Simulation summary

amorphous Ge29As27Se44 by a learned potential → density ρ 4.443 g/cc, number density 35.18 atoms/nm³, mean number of nearest neighbours per atom 2.875